Simulation summary

orthorhombic SrCa2Ge4 [Immm] | r²SCAN | unscreened plasma frequency 3.63 eV | √⟨v_F²⟩ 5.90 ×10⁵ m/s | figure of merit ρ0λ 23.3 ×10⁻¹⁶ Ω m² | min. plasma freq. 2.48 eV | maximum plasma frequency 4.90 eV | ρλ product along the best axis 13.9 ×10⁻¹⁶ Ω m²
monoclinic KIr(PO4)2 [C2/m] | r²SCAN | heat of formation -1.89 eV/atom
triclinic CuSeF6 [P-1] | r²SCAN+U | heat of formation -1.70 eV/atom
monoclinic Sc6SiP2Te3 [C2/m] | r²SCAN | reflectance dip wavelength 460 nm | reflectance R(λ_dip) 35 %